{"compound": "interstitial F at the asymmetric 52.2° grain boundary (3 -4 0)/(2 -11 10) (Σ75) in bcc Mo", "system": "site ranked 3 of 129 from the most stable by a learned potential, 0.67 solute atoms per nm²", "method": "DFT-PBEsol", "remark": "not checked against measurements", "segregation energy from its most stable site in bulk Mo (negative if bound) [eV]": -2.75}